Simulation summary

At the PET-OMAD-S (machine-learned potential) level, Ti5Cu3 [Im-3m] shows a shear modulus (Hill average) of 26.40 GPa, a Young's modulus (Hill average) of 73.79 GPa, an elastic constant C11 of 132.8 GPa, an elastic constant C12 of 113.6 GPa, an elastic constant C44 of 50.53 GPa and a Poisson's ratio (Hill average) of 0.398.

At the MACE-MPA-0 (machine-learned potential) level, Mg3Y2Lu [P4/mmm, no. 123] shows a shear modulus (Hill average) of 26.19 GPa, a Young's modulus (Hill average) of 65.60 GPa, an elastic constant C11 of 61.58 GPa, an elastic constant C12 of 35.59 GPa, an elastic constant C13 of 35.35 GPa and an elastic constant C33 of 61.94 GPa.

At the PBEsol level, Ag2HgGeSe3Te [Cm, no. 8] shows a shear modulus (Hill average) of 14.22 GPa, a Young's modulus (Hill average) of 38.70 GPa, a Poisson's ratio (Hill average) of 0.361, a longitudinal speed of sound in a polycrystal of 3.159 km/s, a transverse speed of sound in a polycrystal of 1.473 km/s and an elastic Debye temperature of 164.5 K.

According to PBEsol, Li4Al4Si3Ge [P-43m] has a shear modulus (Hill average) of 52.97 GPa, a Young's modulus (Hill average) of 124.7 GPa, a highest zone-centre vibration of the computed cell of 411.1 cm⁻¹, an energy of mixing from LiAlGe and LiAlSi in the F-43m structure of -0.394 meV/atom, a Poisson's ratio (Hill average) of 0.177 and a longitudinal speed of sound in a polycrystal of 7.579 km/s.

At the SevenNet-0 (machine-learned potential) level, V2CuPd5 [I4/mmm, no. 139] shows a shear modulus (Hill average) of 45.91 GPa, a Young's modulus (Hill average) of 125.9 GPa, a highest zone-centre vibration of the computed cell of 246.3 cm⁻¹, an energy of mixing from VCu3 and VPd3 in the P4/mmm structure of -34.56 meV/atom, a Poisson's ratio (Hill average) of 0.371 and a longitudinal speed of sound in a polycrystal of 4.736 km/s.

According to PET-OMat-S (machine-learned potential), Co5NiAl2 [I4/mmm] has a shear modulus (Hill average) of 44.33 GPa, a Young's modulus (Hill average) of 122.4 GPa, a highest zone-centre vibration of the computed cell of 359.3 cm⁻¹, a Poisson's ratio (Hill average) of 0.380, a longitudinal speed of sound in a polycrystal of 5.559 km/s and a transverse speed of sound in a polycrystal of 2.443 km/s.

According to PET-OMat-S (machine-learned potential), HfAuCu4 [F-43m, no. 216] has a shear modulus (Hill average) of 71.76 GPa, a Young's modulus (Hill average) of 184.7 GPa, an elastic constant C11 of 232.5 GPa, an elastic constant C12 of 100.6 GPa, an elastic constant C44 of 75.92 GPa and a Poisson's ratio (Hill average) of 0.287.

At the PET-MAD-S 1.6 (machine-learned potential) level, Hf2BC [Amm2] shows a shear modulus (Hill average) of 146.9 GPa, a Young's modulus (Hill average) of 356.3 GPa, a Poisson's ratio (Hill average) of 0.213, a longitudinal speed of sound in a polycrystal of 5.529 km/s, a transverse speed of sound in a polycrystal of 3.340 km/s and an elastic Debye temperature of 480.5 K.

According to MACE-MPA-0 (machine-learned potential), ordered BaSn0.5Ge0.5 [Amm2, no. 38] has a shear modulus (Hill average) of 15.81 GPa, a Young's modulus (Hill average) of 40.85 GPa, a Poisson's ratio (Hill average) of 0.292, a longitudinal speed of sound in a polycrystal of 3.196 km/s, a transverse speed of sound in a polycrystal of 1.732 km/s and an elastic Debye temperature of 173.1 K.

According to PET-OMAD-S (machine-learned potential), Al3GaSnSb2Te [Cm, no. 8] has a shear modulus (Hill average) of 25.46 GPa, a Young's modulus (Hill average) of 64.40 GPa, a highest zone-centre vibration of the computed cell of 330.3 cm⁻¹, an energy of mixing from Ga4SnSb2Te and Al4SnSb2Te in the I-42m structure of 0.666 meV/atom, a Poisson's ratio (Hill average) of 0.265 and a longitudinal speed of sound in a polycrystal of 4.194 km/s.

At the PET-OMat-S (machine-learned potential) level, LiZrIrSi [F-43m, no. 216] shows a shear modulus (Hill average) of 74.65 GPa, a Young's modulus (Hill average) of 193.6 GPa, an elastic constant C11 of 231.9 GPa, an elastic constant C12 of 122.5 GPa, an elastic constant C44 of 91.96 GPa and a Poisson's ratio (Hill average) of 0.297.

According to PET-OMat-S (machine-learned potential), Nb5Ru [P4/mmm, no. 123] has a shear modulus (Hill average) of 43.78 GPa, a Young's modulus (Hill average) of 122.0 GPa, an elastic constant C11 of 278.6 GPa, an elastic constant C12 of 160.8 GPa, an elastic constant C13 of 140.6 GPa and an elastic constant C33 of 286.8 GPa.

At the PET-OMAD-S (machine-learned potential) level, Hf3VN4 [Pmm2, no. 25] shows a shear modulus (Hill average) of 139.2 GPa, a Young's modulus (Hill average) of 355.0 GPa, a Poisson's ratio (Hill average) of 0.275, a longitudinal speed of sound in a polycrystal of 5.988 km/s, a transverse speed of sound in a polycrystal of 3.337 km/s and an elastic Debye temperature of 502.6 K.

At the MACE-MPA-0 (machine-learned potential) level, LuAlTa2O8 [Cmmm] shows a shear modulus (Hill average) of 91.38 GPa, a Young's modulus (Hill average) of 235.7 GPa, a Poisson's ratio (Hill average) of 0.290, a longitudinal speed of sound in a polycrystal of 6.162 km/s, a transverse speed of sound in a polycrystal of 3.353 km/s and an elastic Debye temperature of 489.4 K.

According to PBEsol, LiIrTe2 [P-3m1, no. 164] has a shear modulus (Hill average) of 37.19 GPa, a Young's modulus (Hill average) of 91.06 GPa, an elastic constant C11 of 157.1 GPa, an elastic constant C12 of 53.78 GPa, an elastic constant C13 of 34.12 GPa and an elastic constant C33 of 44.48 GPa.

According to PET-OMat-S (machine-learned potential), Ni2CuZn [C2/m, no. 12] has a shear modulus (Hill average) of 62.66 GPa, a Young's modulus (Hill average) of 166.6 GPa, a Poisson's ratio (Hill average) of 0.329, a longitudinal speed of sound in a polycrystal of 5.285 km/s, a transverse speed of sound in a polycrystal of 2.667 km/s and an elastic Debye temperature of 393.2 K.

According to PET-OMat-S (machine-learned potential), Sn2GeSi5 [Pmm2] has a shear modulus (Hill average) of 42.35 GPa, a Young's modulus (Hill average) of 104.6 GPa, a Poisson's ratio (Hill average) of 0.235, a Vickers hardness (empirical estimate) of 6.395 GPa, a longitudinal speed of sound in a polycrystal of 5.628 km/s and a transverse speed of sound in a polycrystal of 3.312 km/s.

At the LDA level, BaSrGe [F-43m, no. 216] shows a shear modulus (Hill average) of 12.30 GPa, a Young's modulus (Hill average) of 32.01 GPa, an elastic constant C11 of 52.55 GPa, an elastic constant C12 of 13.91 GPa, an elastic constant C44 of 9.02 GPa and a Poisson's ratio (Hill average) of 0.301.

At the SevenNet-0 (machine-learned potential) level, Re2FeSn3 [Cmmm] shows a shear modulus (Hill average) of 21.74 GPa, a Young's modulus (Hill average) of 61.57 GPa, a Poisson's ratio (Hill average) of 0.416, a longitudinal speed of sound in a polycrystal of 3.737 km/s, a transverse speed of sound in a polycrystal of 1.420 km/s and an elastic Debye temperature of 176.3 K.

At the MACE-MPA-0 (machine-learned potential) level, AuNiSb [F-43m, no. 216] shows a shear modulus (Hill average) of 13.22 GPa, a Young's modulus (Hill average) of 37.97 GPa, an elastic constant C11 of 128.8 GPa, an elastic constant C12 of 82.88 GPa, an elastic constant C44 of 8.98 GPa and a Poisson's ratio (Hill average) of 0.436.

According to PBEsol, ordered Ba1.5Sr0.5HfS4 [C2, no. 5] has a shear modulus (Hill average) of 12.42 GPa, a Young's modulus (Hill average) of 32.98 GPa, a Poisson's ratio (Hill average) of 0.327, a longitudinal speed of sound in a polycrystal of 3.262 km/s and a transverse speed of sound in a polycrystal of 1.653 km/s.

At the vdW-DF2 level, K2SCl4 [I4/mmm, no. 139] shows a shear modulus (Hill average) of 8.45 GPa, a Young's modulus (Hill average) of 21.56 GPa, an elastic constant C11 of 33.51 GPa, an elastic constant C12 of 8.59 GPa and an elastic constant C13 of 8.64 GPa.

According to MACE-MPA-0 (machine-learned potential), CrCu3Te3Se [R3m, no. 160] has a shear modulus (Hill average) of 14.03 GPa, a Young's modulus (Hill average) of 35.23 GPa, a highest zone-centre vibration of the computed cell of 292.1 cm⁻¹, an energy of mixing from CrCu3Se4 and CrCu3Te4 in the P-43m structure of -3.95 meV/atom, a Poisson's ratio (Hill average) of 0.255 and a longitudinal speed of sound in a polycrystal of 2.750 km/s.

According to MACE-MPA-0 (machine-learned potential), W2RhCu [I4/mmm, no. 139] has a shear modulus (Hill average) of 80.17 GPa, a Young's modulus (Hill average) of 221.3 GPa, an elastic constant C11 of 370.8 GPa, an elastic constant C12 of 333.2 GPa, an elastic constant C13 of 239.5 GPa and an elastic constant C33 of 404.9 GPa.